First-principles data

PbMnO3 (space group P63mc) by r²SCAN+U => magnetic moment 0.00 μB/atom
monoclinic PbLiKO2 (space group C2/m) by HSE06+D3 => magnetic moment 0.00 μB/atom